Simulation summary

[r2SCAN+rVV10] SrSe2 (space group Pnma): modulus of rigidity = 33.3 GPa, Young modulus = 82.3 GPa, Poisson's ratio σ = 0.24, density ρ = 5.23 g cm⁻³, incompressibility K = 52.1 GPa, universal anisotropy index (5G_V/G_R + K_V/K_R − 6) = 0.21